A pair made of a Si dopant on an In site and a Si dopant on an In site in bixbyite In₂O₃ [Ia3̄] (charge +2, on the In site with 6 O at 2.13 to 2.23 Å, atom: Si with 4 O at 1.65 to 1.69 Å, part of the defect) was studied in r2SCAN, where its net Bader charge on Si in the ground state equals 3.17 e. Within r2SCAN, a pair made of a C dopant on a N site and a C dopant on a N site in β-Si₃N₄ (charge 0, on the N site with 3 Si at 1.73 Å, atom: Si with 3 N at 1.72 to 1.74 Å and 1 C at 1.88 Å, 1.9 Å from the defect) is found to have a net Bader charge on Si in the ground state of 3.00 e and a change in Si Bader charge relative to the perfect crystal of -0.08 e. A Si atom (in SiH3; bonded to 3 H, and to O of the surface) of reacted trisilylamine (split into SiH3 (on O) and H6NSi2 (on Hf)) on bare monoclinic-phase HfO₂ (1̄11) substrate (coverage 0.76 per nm²) was studied in r2SCAN on r2SCAN+rVV10 geometries (remark: other products may be lower), where its Si Bader charge (ground state) equals 2.77 e, its q_Bader(Si) with the core hole (hole charge included) equals 2.16 e and its extra electrons in the adsorbate's Bader volumes with the core hole relative to the ground state (overestimate of charge transfer) equals 0.30. A Si atom (bonded to 2 C and 2 N, and to O of the surface) of intact adsorbed SiMe2(NMe2)2 on O(2×1)/Mo(110) with threefold-hollow adsorption at θ_O = 0.5 (coverage 0.89 per nm²) was studied in r2SCAN on r2SCAN+rVV10 geometries, where its Si Bader charge (ground state) equals 2.90 e, its q_Bader(Si) with the core hole (hole charge included) equals 2.22 e and its extra electrons in the adsorbate's Bader volumes with the core hole relative to the ground state (overestimate of charge transfer) equals 0.54. Within r2SCAN on r2SCAN+rVV10 geometries, a surface Si atom (bonded to 4 Si; 2.4 Å below the surface's top heavy atom; one of 9 alike) of OH-terminated Si(111) (one OH per surface Si atom) (remark: an idealized termination) is found to have a Si Bader charge (ground state) of -0.01 e and a q_Bader(Si) with the core hole (hole charge included) of -1.57 e. Within r2SCAN, a pair made of a C vacancy and a F dopant on a C site in 4H-SiC (4H polytype, charge -1, on the C site with 4 Si at 1.89 Å) is found to have a Q_Si (Bader, single atom at r = 3.1 Å from the defect centre) of 2.74 e, a Q_Si (Bader, single atom at r = 3.2 Å from the defect centre) of 2.70 e, a q_Bader(Si) for one atom 3.3 Å from the defect center (lower of 2 distinct values at this distance) of 1.72 e, a Si QTAIM charge (single atom, 3.3 Å from the defect centre, higher-valued of 2 site types there) of 2.85 e, a Q_Si (Bader, single atom at r = 3.5 Å from the defect centre) of 2.68 e and a Q_C (Bader, single atom at r = 3.6 Å from the defect centre) of -2.75 e. A Si atom (in ClSi; bonded to Cl, and to 3 Cu of the surface) of reacted SiCl2 (split into ClSi (on Cu) and Cl (on Cu)) on bare Cu(111) (coverage 1.14 per nm²) was studied in r2SCAN on r2SCAN+rVV10 geometries (remark: other products may be lower), where its Si Bader charge (ground state) equals 1.01 e, its q_Bader(Si) with the core hole (hole charge included) equals 0.24 e and its extra electrons in the adsorbate's Bader volumes with the core hole relative to the ground state (overestimate of charge transfer) equals 1.56. Pt in an interstitial position in α-quartz SiO₂ (charge +2, atom: Si with 4 O at 1.57 to 1.70 Å, 2.7 Å from the defect) was studied in r2SCAN, where its net Bader charge on Si in the ground state equals 3.22 e and its change in Si Bader charge relative to the perfect crystal equals -0.01 e. A pair made of a Ga vacancy and a Si dopant on an As site in GaAs (charge -2, atom: Si with 3 Ga at 2.40 Å, part of the defect) was studied in r2SCAN, where its net Bader charge on Si in the ground state equals 0.00 e. Within r2SCAN on r2SCAN+rVV10 geometries, a Si atom (bonded to H and N, and to 2 Ni of the surface) of intact adsorbed SiH3(NiPr2) on bare (110) face of NiAl (coverage 1.08 per nm²) (remark: partly dissociated, with a bond stretched by over 18%) is found to have a Si Bader charge (ground state) of 2.12 e, a q_Bader(Si) with the core hole (hole charge included) of 1.08 e and an extra electrons in the adsorbate's Bader volumes with the core hole relative to the ground state (overestimate of charge transfer) of 1.56. Within r2SCAN on r2SCAN+rVV10 geometries, a surface Si atom (bonded to 4 Ni and Si, and to N of the adsorbate; 0.2 Å above the adsorbate-free surface's top heavy atom) beside intact adsorbed NH2 on bare NiSi(010), in the setting Pnma, whose b is the shortest axis (coverage 0.89 per nm²) (remark: the thin slab distorts; the surface is metastable, as it has a lower form) is found to have a Si Bader charge (ground state) of 1.09 e and a q_Bader(Si) with the core hole (hole charge included) of 0.41 e. A Si atom (in C3H9Si; bonded to 3 C, and to Ir of the surface) of the adsorbed product of the step SiHMe3 → SiMe3* + H* on bare Ir(111) (coverage 0.98 per nm²) was studied in r2SCAN on r2SCAN+rVV10 geometries (remark: the product may have lower forms), where its Si Bader charge (ground state) equals 2.54 e, its q_Bader(Si) with the core hole (hole charge included) equals 1.43 e and its extra electrons in the adsorbate's Bader volumes with the core hole relative to the ground state (overestimate of charge transfer) equals 1.03. Within r2SCAN on r2SCAN+rVV10 geometries, a surface Si atom (bonded to 4 Ti and 3 Si, and to Ge of the adsorbate; 0.1 Å below the adsorbate-free surface's top heavy atom; one of 2 alike) beside intact adsorbed GeH4 on bare C54-TiSi2(001) (coverage 0.64 per nm²) (remark: the thin slab distorts; the surface is metastable, as it has a lower form; partly dissociated, with a bond stretched by over 18%; at best metastable, as a reacted form is lower) is found to have a Si Bader charge (ground state) of -0.53 e and a q_Bader(Si) with the core hole (hole charge included) of -1.09 e. Within r2SCAN on r2SCAN+rVV10 geometries, a Si atom (bonded to N and 3 C) of intact adsorbed SiMe3(NMe2) on bare Al(111) (coverage 0.91 per nm²) (remark: the hole is probably overscreened in this small cell) is found to have a q_Bader(Si) with the core hole (hole charge included) of 2.02 e and an extra electrons in the adsorbate's Bader volumes with the core hole relative to the ground state (overestimate of charge transfer) of 0.37. Within r2SCAN on r2SCAN+rVV10 geometries, a Si atom (bonded to 2 H and 2 C) of gaseous dimethylsilane (SiH2Me2) (isolated molecule) is found to have a Si Bader charge (ground state) of 2.70 e and a q_Bader(Si) with the core hole (hole charge included) of 1.75 e. A Si atom (in C6H18N3Si; bonded to 3 N, and to Co of the surface) of reacted SiH(NMe2)3 (split into C6H18N3Si (on Co and Si) and H (on Co)) on bare CoSi₂(111) slab whose topmost trilayer is Si–Co–Si (coverage 0.91 per nm²) was studied in r2SCAN on r2SCAN+rVV10 geometries (remark: other products may be lower), where its Si Bader charge (ground state) equals 2.13 e, its q_Bader(Si) with the core hole (hole charge included) equals 1.61 e and its extra electrons in the adsorbate's Bader volumes with the core hole relative to the ground state (overestimate of charge transfer) equals 0.99. Within r2SCAN, Si replacing Ru at the I_1 fault, (0001) plane, in hexagonal Ru [P6₃/mmc] is found to have a Q_Bader(Si), site nearest the fault plane of 0.29 e, a d_NN(Si), site closest to fault plane of 2.652 Å, a Bader charge of Si far from the fault of 0.35 e, a d_NN(Si) far from the fault of 2.627 Å and a defect relaxation volume away from the fault, in the bulk-like region of -1.0 Å³. Within r2SCAN, interstitial Si in amorphous Ta₄N (relaxed from the largest voids, mean over sites) (remark: a learned potential made the glass) is found to have a QTAIM charge of Si at the saddle point of the hop with the smallest migration barrier of -0.94 e, a Bader volume of Si at the saddle point of the lowest-barrier hop of 17.4 Å³, a magnetic moment of Si at the saddle point of the jump with the lowest migration barrier of 0.0 μ_B and a nearest-neighbour distance of Si at the saddle point of the lowest-barrier hop of 2.35 Å. Si on Hf's site next to a vacancy of O in HfZrO4 [Pc] (polar orthorhombic phase, Hf and Zr in alternate (001) planes, charge 0, on the O site with 2 Hf at 2.04 to 2.13 Å and 1 Zr at 2.17 Å, atom: Si with 3 O at 1.69 to 1.84 Å and 1 Hf at 2.92 Å, part of the defect) was studied in r2SCAN, where its net Bader charge on Si in the ground state equals 1.79 e. Within r2SCAN on r2SCAN+rVV10 geometries, a surface Si atom (bonded to O and 3 N; 3.4 Å below the surface's top heavy atom; one of 3 alike) of amorphous Si2N2O with 1.7 NH2, 3.4 OH and 3.4 NH per nm² (remark: one small patch, and a learned potential made the glass; the surface is metastable, as it has a lower form) is found to have a Si Bader charge (ground state) of 3.13 e, a q_Bader(Si) with the core hole (hole charge included) of 3.17 e and a difference between the highest and lowest initial-state Si 2p3/2 shifts of like atoms of 0.13 eV. NiSi2 [Fm-3m] (fluorite-type structure) was studied in r2SCAN, where its Bader charge of Si (on the site beside 4 Ni and 6 Si) equals 0.51 e and its Bader charge of Ni (on the site beside 8 Si) equals -1.02 e. Within r2SCAN, Si on Ga's site next to interstitial O in β-Ga2O3 [C2/m] (charge +1, on the Ga site with 4 O at 1.84 to 1.87 Å and the O site with 3 Ga at 1.84 to 1.94 Å, atom: Si with 4 O at 1.63 to 1.65 Å, part of the defect) is found to have a net Bader charge on Si in the ground state of 3.21 e. Within r2SCAN on r2SCAN+rVV10 geometries, a Si atom (bonded to 2 H, and to Ti of the surface) of intact adsorbed SiH2I2 on bare (100) face of TiN (coverage 0.86 per nm²) (remark: partly dissociated, with a bond stretched by over 18%) is found to have a Si Bader charge (ground state) of 1.29 e, a q_Bader(Si) with the core hole (hole charge included) of 0.67 e and an extra electrons in the adsorbate's Bader volumes with the core hole relative to the ground state (overestimate of charge transfer) of 0.70.